Simulation summary

| Crystal | Space group | Case | Theory | Remark | Zr 3d binding energy shift with respect to the pristine bulk [eV] |
|---|---|---|---|---|---|
| monoclinic zirconium(IV) oxide | P21/c | carbon substituting for oxygen adjacent to carbon substituting for oxygen, charge +2, on the O site with 3 Zr at 2.05 to 2.16 Å, atom: Zr with 5 O at 2.04 to 2.14 Å and 2 C at 2.36 to 2.38 Å, 2.4 Å from the defect | PBEsol ΔSCF on r²SCAN geometries | such values missed their lab check, which had only other elements | 0.36 |